{"formula": "bare α-quartz SiO₂(0001) with a siloxane-bridged termination", "case": "gain peak (mostly the rock of CH3 bonded to N) in the infrared difference spectrum (after less before, reacting groups only, field normal to the surface, 20 cm-1 line width) of the step SiMe3(NMe2) → SiMe3* + NMe2*, 1.4 nm² cell", "xc": "r2SCAN+rVV10", "remark": "such values missed their lab check in r2SCAN+rVV10; the product may have lower forms", "harmonic vibrational wavenumber ν̃ [cm-1]": 1307}
{"formula": "amorphous indium zinc oxide with an atomic In:Zn ratio of 1:2", "case": "O atom (bonded to 1 In and 3 Zn; 3.75 Å from the defect) at an O vacancy (charge +2; the missing O was bonded to 1 In and 3 Zn; nearest metals Zn at 1.8 Å, In at 2.5 Å, Zn at 2.5 Å, Zn at 2.6 Å and In at 3.3 Å)", "xc": "LAK on r2SCAN geometries", "remark": "such values missed their lab check; a learned potential made the glass; includes a lasting rearrangement of the glass", "electric quadrupole coupling constant C_Q of the O-17 nucleus [MHz]": -1.75}